Calculated properties

Formula; Symmetry; Case; Theory; Calculated smallest direct gap [eV]
NaKSeS; P3m1; -; hybrid DFT (HSE06); 2.345
Rb₂AuH; R-3m, no. 166; cell parameters taken from Cs₂AuH; rSCAN; 2.534